With rev-vdW-DF2, we obtain for the band of the antisymmetric deformation of CH3 bonded to N (12 modes per cell) at the reacting site after the step O-H* + HfCp(NMe2)3 → O-Hf(NMe2)3* + CpH on α-cristobalite SiO2(101) with 4.9 single silanols per nm² (1.6 nm² cell) (remark: such values missed their lab check in r2SCAN+rVV10; the product may have lower forms) a harmonic wavenumber (intensity-weighted mean) of 1435 cm-1.